Simulation summary

Task: estimate the r²SCAN+U result for FeSnSbO6 in P4_2nm.
Answer: avg. Bader charge (Fe) 2.00 e, avg. Bader charge (Sn) 2.62 e, avg. Bader charge (Sb) 3.10 e and avg. Bader charge (O) -1.29 e

Task: estimate the r2SCAN result for Sr3Th2PuN6 in C2/m.
Answer: net magnetization 0.33 μ_B/atom

Q: What does HSE06 give for Na3BiPu2Se6 in C2/m?
A: The calculated Eg is 2.67 eV.

Task: estimate the r2SCAN result for CaPt3Sn2 in P6/mmm.
Answer: mean Bader atomic volume of calcium 14.8 Å3, mean Bader atomic volume of platinum 24.0 Å3 and mean Bader atomic volume of tin 18.1 Å3

Q: What does r2SCAN give for Ti3SnO8 in P2?
A: The mean Bader atomic volume of titanium is 7.0 Å3, the mean Bader atomic volume of tin is 9.7 Å3 and the mean Bader atomic volume of oxygen is 12.1 Å3.

Task: estimate the r2SCAN result for Ni9Zn2Al in P4/mmm.
Answer: net magnetization 0.33 T and spin polarization at the Fermi level -63 %

Task: estimate the r2SCAN result for Pb3GeO5 in P21.
Answer: single-crystal elastic constant C11 56.3 GPa, single-crystal elastic constant C12 23.3 GPa, single-crystal elastic constant C13 8.1 GPa, single-crystal elastic constant C22 54.5 GPa, single-crystal elastic constant C23 15.7 GPa and single-crystal elastic constant C33 68.6 GPa

Q: What does r2SCAN give for Zr2O(AsO4)2 in Cmce?
A: The pressure coefficient of the band gap dE_g/dP is 32.5 meV/GPa, the calculated band-gap deformation potential dE_g/d ln V is -4.45 eV, the calculated slope of the minimum direct gap vs. ln(V/V0) is -4.44 eV and the bulk modulus is 137 GPa.

Task: estimate the r2SCAN result for strontium hexafluorozirconate in R-3m.
Answer: absolute value of the nuclear quadrupole coupling constant of zirconium 29.9 MHz, position of the highest-frequency peak in the zirconium NQR spectrum 8.96 MHz, Vzz(F) -3.22 ×10²¹ V/m² and asymmetry parameter of the electric field gradient at F 0.55

Q: What does r2SCAN give for Sr4TiRuO8 in Cmmm?
A: The rigidity modulus is 67.2 GPa, the Young modulus is 173 GPa, the Poisson's ratio ν is 0.28, the D_calc is 5.42 g/cm3, the bulk modulus is 133 GPa and the A^U is 0.29.

Q: What does r2SCAN give for Ti4NbNi in P4/mmm?
A: The occupation n_3d per Ti atom is 2.9, the EF-referenced center of mass of the occupied Ti 3d partial DOS is -1.42 eV, the occupation n_4d per Nb atom is 4.4, the EF-referenced center of mass of the occupied Nb 4d partial DOS is -1.74 eV, the occupation n_3d per Ni atom is 8.8 and the EF-referenced center of mass of the occupied Ni 3d partial DOS is -2.54 eV.

Q: What does r2SCAN give for copper monoselenide in P6_3mc?
A: The avg. Bader charge (Cu) is 0.50 e and the avg. Bader charge (Se) is -0.50 e.

Q: What does r²SCAN+U give for Sr3LaMn4O10 in Pm?
A: The occupation n_2p per O atom is 5.1 and the EF-referenced center of mass of the occupied O 2p partial DOS is -4.12 eV.

Q: What does r2SCAN give for La3RhAg2 in Cmmm?
A: The Vzz(Rh) is -4.14 ×10²¹ V/m² and the asymmetry parameter of the electric field gradient at Rh is 0.53.

Task: estimate the r2SCAN result for aluminum in I4/mmm.
Answer: smallest aluminum–aluminum separation d_min 2.79 Å

Q: What does r2SCAN give for Nb5Ru6Ge in Immm?
A: The avg. Bader charge (Nb) is 1.14 e, the avg. Bader charge (Ru) is -0.96 e and the avg. Bader charge (Ge) is 0.07 e.